According to DFT-PBEsol, MnFeCo3Ni3 (P-4m2) (+3.6% biaxial strain parallel to (001)) has a magnetization M of 1.45 Bohr magnetons per atom. At the DFT-PBE level, NaLaHf2O6 (P4/mmm) (P = 9 GPa) shows a theoretical band gap of 3.67 eV. At the rSCAN level, rhombohedral CsGeBr3 shows a theoretical minimum direct band gap of 0.649 eV. According to DFT-PBEsol, FeRhGe (P-62m) (+6.75% [11-20]/[1-100] shear strain) has a magnetization M of 0.94 Bohr magnetons per atom. According to DFT-HSE06, cubic diamond (C) (-0.75% biaxial strain parallel to (111)) has a theoretical band gap of 5.38 eV. As measured, unstrained C (diamond, Fd-3m) has a band gap of 5.5 eV (300 K). At the DFT-r2SCAN level, IrCu2Al (R3m) (P = 2.5 GPa) shows an average volume per atom of 12.6 Å³ per atom. At the DFT-PBEsol level, ordered In0.5GaAl0.5O3 (R3) (+3.38% [0001]/[11-20] shear strain) shows a CBM effective mass of 0.24 m0. At the PBE+SOC level, BaY2Zr (P-6m2) (remark: doubtful) shows a mean carrier speed at the Fermi energy of 2.384 10⁵ m/s.